Computed values

compound & case & functional & remark & anharmonic wavenumber (Morse estimate) [cm-1] \\
\hline
α-cristobalite SiO2(101) with 4.9 single silanols per nm² & band of the O-H stretch of weakly hydrogen-bonded OH bonded to Si (2 modes per cell) at the reacting site before the step O-H* + HfCp(NMe2)3 → O-Hf(C5H5)(NMe2)2* + HNMe2, 1.6 nm² cell & r²SCAN+rVV10 & such values missed their lab check in r2SCAN+rVV10; rough for a hydrogen-bonded group & 3499 \\